Calculated properties

formula & space group & system & method & remark & result \\
\hline
orthorhombic (Pca2_1) Hf$_{0.5}$Zr$_{0.5}$O$_2$(001) ferroelectric capacitor with Mo(110) electrodes at zero bias & - & 8 cation planes thick, ordered alloy, bcc Mo strained to fit the film, abrupt single-domain model, polarization counted from cubic fluorite, with 1/2 O removed for each outermost cation at its top interface, at the bottom electrode & r2SCAN+rVV10 & this method missed its lab check; includes any change in the interface's bonding & change in the electron barrier on polarization switching (pointing away from the electrode minus toward it) 0.00 eV; effective screening length 0.000 Å \\
Si(100)-(2×1), with one NH2 and one H on each dimer, and every NH2 on the same side of the row & - & etch step (*Si)2(*SiH)Si(NH2) + HF(g) + HF(g) → (*Si)2SiF(NH2) + *SiH2 + HF(g) (HF breaking the Si-Si dimer bond, with a second HF as the proton's relay), 1.18 nm² cell & transition-state theory on HSE06-D3(BJ)//r2SCAN+rVV10 with a ωB97M-V cluster correction & r2SCAN+rVV10 missed its lab check on barriers; a higher saddle may lie on the way; the relay never takes the proton & log10 of the rate constant of crossing the barrier in s⁻¹ (from the adsorbed state, 25 °C) -19.0; log10 of the rate constant of crossing the barrier in s⁻¹ (from the adsorbed state, 250 °C) -4.6; log10 of the rate constant of crossing the barrier in s⁻¹ (from the adsorbed state, 600 °C) 3.2 \\
Ge(111), with one H on each top Ge atom & - & etch step (*Ge)GeH3 + H2O(g) → *GeH + GeH3(OH)(g) (H2O breaking the last Ge-Ge back bond), 1.25 nm² cell & HSE06-D3(BJ)//r2SCAN+rVV10 with a CCSD(T) cluster correction & not checked against measurements & adsorption energy before reaction (negative if bound) -0.11 eV; reaction energy (from the separated reactants to the separated products) 0.59 eV; reaction energy (from the separated reactants to the adsorbed products, before desorption) 0.31 eV; desorption energy of the gaseous product 0.27 eV \\
Ir(Me-amd)(CO)2 adsorbed on Ir(111) precovered with 6.2 CH3 per nm² & - & 1.61 nm² cell, Me-amd: N,N'-dimethylacetamidinate & RPBE//rev-vdW-DF2 & the same calculation in rev-vdW-DF2 missed its lab check on clean surfaces & adsorption energy (negative if bound) 1.17 eV; change in adsorption energy from the clean surface (positive if weaker) 2.63 eV \\
hydroxylated anatase TiO$_2$(001) slab with 4.7 terminally bound OH per nm² of surface & - & C atom (in C4H13N2Si; bonded to 3 H and N; 2.2 Å above the adsorbate-free surface's top heavy atom) of the adsorbed product of the step O-H* + SiH(NMe2)3 → O-SiH(NMe2)2* + HNMe2, surface coverage 0.78 nm⁻² & r2SCAN on r2SCAN+rVV10 geometries & the real surface's full reconstruction is left out; the product may have lower forms & Bader charge of C (ground state) 0.32 e; Bader charge of C (with the core hole, counting its charge) -0.76 e; adsorbate's gain of Bader electrons with the core hole (which overstates the charge transfer) 0.08 \\
scission of surface-bound CCCC into surface-bound CCC and a carbon adatom on the Al/Co termination of CoAl(110) & - & - & rev-vdW-DF2 & not checked against measurements; the program warned about an electronic state & reaction energy (each species adsorbed separately) -0.02 eV \\
baddeleyite-type HfO$_2$ & - & Si substitutional on Hf complexed with a Ta substitutional on Hf, charge 0, spin 1/2, about C1 symmetry, nucleus: O with 3 Hf at 2.06 to 2.14 Å, 2.72 Å from the atom with the most spin & HSE06 hybrid DFT & - & net p spin on the atom (in its PAW sphere) 0.014 electrons \\
amorphous gallium zinc oxide with an atomic Ga:Zn ratio of 1:1 & - & O atom (bonded to 1 Ga and 2 Zn; 3.87 Å from the defect) at an O vacancy holding two H (charge +2; as one H on metal and a hydroxyl; the missing O was bonded to 1 Ga and 2 Zn; nearest metals Ga at 1.7 Å, Zn at 2.1 Å, Zn at 2.1 Å, Zn at 2.9 Å and Zn at 3.8 Å) & HSE06 on r2SCAN geometries & such values missed their lab check; a learned potential made the glass & quadrupole coupling C_Q of ¹⁷O 5.30 MHz \\
an O vacancy with added H near the interface of Al2O3 on GaN(0001) & - & 1.1 Å into the amorphous Al2O3 from interface 1, the Ga face, (0001), of GaN against Al2O3 & HSE06 hybrid DFT & one site in one model; includes a wider rearrangement of the stack; a lower structure may be missing; the passivant doesn't stay bonded at the defect; not checked against measurements & binding energy (positive if bound) relative to a free H atom (charge +2 before and after) 1.32 eV; binding energy (positive if bound) relative to a free H atom (Fermi level at the VBM of GaN) 3.65 eV \\
wurtzite GaN & P6$_3$mc, no. 186 & Li substitutional on Ga, neutral charge state, spin moment 2 μ$_B$, orientationally averaged & HSE06 (partly with r2SCAN force constants) + T-matrix and Boltzmann transport & the same calculation in r2SCAN missed its lab check; leaves out scattering by the defect's spin or reorientation; the change in the bonds probably reaches beyond the atoms calculated; from a small supercell, whose images affect the defect strongly; rough, as its distortion may be an artifact of one k-point & threshold defect concentration (lowering the lattice thermal conductivity at 300 K by 10%) 3.9e+18 cm⁻³; threshold defect concentration (lowering the lattice thermal conductivity at 300 K by 50%) 5.2e+19 cm⁻³ \\
InAlP2 (P-4m2) with Zn on 3.12% of the Al sites (3.4×10²⁰ cm⁻³) & - & ordered alloy, periodic array of neutral dopants, at the undoped r2SCAN lattice, no spin-orbit coupling & TASK on r2SCAN geometries & not checked against measurements & Fermi level below the valence band edge (undoped host with as many holes in rigid bands) 0.155 eV; density of states at the Fermi level (undoped host with as many holes in rigid bands) 4.1e+21 per eV per cm³ \\
dissociation of adsorbed Al(C$_2$H$_5$)$_3$Cl into Al(C$_2$H$_5$)$_3$* and Cl* on Al-terminated NiAl(100) & - & - & RPBE//rev-vdW-DF2 & this method puts whole depositions too far uphill & reaction energy (each species adsorbed separately) 0.07 eV \\
amorphous In-Ga-Zn oxide (In:Ga:Zn = 1:4:1) & - & O atom (neighbours Ga at 1.86 Å (which has 4 O), Ga at 1.90 Å (4 O), Ga at 2.03 Å (5 O); 2.52 Å from the defect) at an O vacancy (charge +2; the missing O was bonded to 1 In and 2 Ga; nearest metals Ga at 2.6 Å, In at 2.6 Å, Ga at 2.8 Å, Ga at 3.0 Å and Ga at 3.2 Å), 1 eV broadening, energy scale calibrated to ZnO's measured peak & r2SCAN with half a core hole & such values missed their lab check; a learned potential made the glass & onset of the O K-edge absorption (where the cross-section reaches 0.25 Mb) 532.78 eV; centroid of the O K-edge absorption (over 528 to 548 eV) 539.01 eV; peak energy of the O K-edge absorption (1st of 2 peaks) 536.3 eV; peak energy of the O K-edge absorption (2nd of 2 peaks) 539.6 eV \\
wurtzite AlN & P63mc & O on N's site next to Ti on Al's site, charge +1, spin 1/2, about Cs symmetry, nucleus: Ti with 3 N at 1.94 to 2.07 Å and 1 O at 2.10 Å, part of the defect and with the most spin & PBEsol on HSE06 geometries & transition-metal guests' couplings missed their lab check; much of the isotropic part may be the PAW potential's error; the orbital term is left out, and may be large & isotropic ⁴⁷Ti hyperfine coupling a 29.2 MHz \\
tetragonal (P42/nmc) ZrO$_2$ co-doped with Y on 12.5% and Ge on 6.25% of the cation sites, with compensating vacancies on 3.12% of the O sites & - & fully relaxed Zr$_{26}$Y$_4$Ge$_2$O$_{62}$ supercell, one special quasi-random structure & GGA-PBEsol & the same calculation in r2SCAN+rVV10 missed its lab check; the polar phase is strongly distorted & energy relative to the polar Pca21 phase -48.7 meV per formula unit \\
low-density amorphous InGaZnO$_4$ (5.53 g/cm³) & - & O atom (neighbours Ga at 1.81 Å (which has 4 O), Ga at 1.86 Å (3 O), In at 2.14 Å (6 O); 3.06 Å from the defect) at an O vacancy (charge 0; the missing O was bonded to 1 Ga and 2 Zn; nearest metals Ga at 1.4 Å, Zn at 1.8 Å, Ga at 2.9 Å, Zn at 3.1 Å and Ga at 3.8 Å), 1 eV broadening, energies calibrated against the measured ZnO peak & LAK with a full core hole on r2SCAN geometries & not checked against measurements; a learned potential made the glass & peak cross-section of the O K-edge absorption (1st of 3 peaks) 0.65 Mb; peak cross-section of the O K-edge absorption (2nd of 3 peaks) 1.04 Mb; peak cross-section of the O K-edge absorption (3rd of 3 peaks) 0.37 Mb \\